First-principles data

Within r2SCAN+rVV10, triclinic KH2S4 [P1, no. 1] is found to have an electron DOS mass m_de of 7.8 m_0, a conduction-band effective DOS at 300 K of 5.4e+20 cm^-3, a splitting between the lowest and second-lowest conduction bands of 0.09 eV, a m_h* of 2.8 m_0, a m_dh* of 3.7 m_0 and a N_V (300 K) of 1.8e+20 cm^-3.

orthorhombic PdTl2ICl3 [Amm2, no. 38] was studied in r2SCAN+rVV10, where its electron DOS mass m_de equals 0.93 m_0, its conduction-band effective DOS at 300 K equals 2.3e+19 cm^-3, its splitting between the lowest and second-lowest conduction bands equals 2.73 eV, its m_h* equals 0.61 m_0, its m_dh* equals 0.59 m_0 and its N_V (300 K) equals 1.1e+19 cm^-3.

3R-molybdenum sulfoselenide [R3m, no. 160] was studied in r2SCAN+rVV10, where its electron DOS mass m_de equals 2.4 m_0, its conduction-band effective DOS at 300 K equals 9.1e+19 cm^-3, its splitting between the lowest and second-lowest conduction bands equals 0.77 eV, its m_h* equals 0.83 m_0, its m_dh* equals 0.83 m_0 and its N_V (300 K) equals 1.9e+19 cm^-3.

Within r2SCAN+rVV10, monoclinic SrLi2I4 [C2/m, no. 12] is found to have an electron DOS mass m_de of 0.87 m_0, a conduction-band effective DOS at 300 K of 2e+19 cm^-3, a splitting between the lowest and second-lowest conduction bands of 0.54 eV, a m_h* of 1.4 m_0, a m_dh* of 1.6 m_0 and a N_V (300 K) of 5.2e+19 cm^-3.

Within r2SCAN+rVV10, triclinic C24H38N2O4 [P-1, no. 2] is found to have an electron DOS mass m_de of 12 m_0, a conduction-band effective DOS at 300 K of 9.9e+20 cm^-3, a splitting between the lowest and second-lowest conduction bands of 0.56 eV, a m_h* of 13 m_0, a m_dh* of 11 m_0 and a N_V (300 K) of 9.1e+20 cm^-3.

Ca2LaTaO6 [Pc] was studied in r²SCAN, where its electron DOS mass m_de equals 1.7 m_0, its conduction-band effective DOS at 300 K equals 5.4e+19 cm^-3, its splitting between the lowest and second-lowest conduction bands equals 0.16 eV, its m_h* equals 4.8 m_0, its m_dh* equals 5.9 m_0 and its N_V (300 K) equals 3.6e+20 cm^-3.

monoclinic NdLaCs2Se4 [P2/m, no. 10] was studied in r2SCAN+rVV10, where its electron DOS mass m_de equals 0.98 m_0, its conduction-band effective DOS at 300 K equals 2.4e+19 cm^-3, its splitting between the lowest and second-lowest conduction bands equals 0.02 eV, its m_h* equals 0.97 m_0, its m_dh* equals 1.7 m_0 and its N_V (300 K) equals 5.8e+19 cm^-3.

monoclinic TaHoCa2O6 [P2_1/c, no. 14] was studied in r²SCAN, where its electron DOS mass m_de equals 1.0 m_0, its conduction-band effective DOS at 300 K equals 2.6e+19 cm^-3, its splitting between the lowest and second-lowest conduction bands equals 0.08 eV, its m_h* equals 4.2 m_0, its m_dh* equals 9.5 m_0 and its N_V (300 K) equals 7.3e+20 cm^-3.